Crystal; Symmetry; System; Theory; Result
Rb3V2Br9; P63/mmc; (10-11) surface, ending in Br over Rb; r2SCAN+U+rVV10; "height of occupied surface states above the valence-band maximum (VBM) 0.13 eV; direction-averaged surface stress (tensile positive) -0.1 N/m"
BiAlB2O6(10-1) surface; C2, monoclinic; O-terminated, with O beneath; DFT-r2SCAN; "height of occupied surface states above the valence-band maximum (VBM) 0.68 eV; direction-averaged surface stress (tensile positive) -0.5 N/m"
Sr5Ge2N6(001) surface; C2/c, monoclinic; Sr-terminated, with N beneath; DFT-r2SCAN; "height of occupied surface states above the valence-band maximum (VBM) 0.21 eV; depth of empty surface states below the conduction band minimum 0.46 eV; direction-averaged surface stress (tensile positive) -1.5 N/m"
α-Y2Si2O7; P-1; (010) surface, ending in O (out of 3 O) over O, 2 O (out of 3 O) and Si; DFT-r2SCAN; "height of occupied surface states above the valence-band maximum (VBM) 0.36 eV; depth of empty surface states below the conduction band minimum 0.46 eV; direction-averaged surface stress (tensile positive) 1.8 N/m"
cubic In2O3(111) surface; -; terminated by 3 O, with 3 O and 3 O beneath; DFT-r2SCAN; "height of occupied surface states above the valence-band maximum (VBM) 0.44 eV; direction-averaged surface stress (tensile positive) 2.2 N/m"
GeS2O6(10-1) surface; P2_1/c, monoclinic; O-terminated, with O beneath; DFT-r2SCAN; "height of occupied surface states above the valence-band maximum (VBM) 0.74 eV; direction-averaged surface stress (tensile positive) 0.4 N/m"
SrAs2O6(10-11) surface; P-31m, trigonal; terminated by 2 O, with As beneath; DFT-r2SCAN; "height of occupied surface states above the valence-band maximum (VBM) 0.75 eV; direction-averaged surface stress (tensile positive) 1.1 N/m"
MnGa2Se4; P-42m; (101) surface, ending in half a plane of GaSe2 over Se; r2SCAN+rVV10; "height of occupied surface states above the valence-band maximum (VBM) 0.30 eV; direction-averaged surface stress (tensile positive) 0.1 N/m"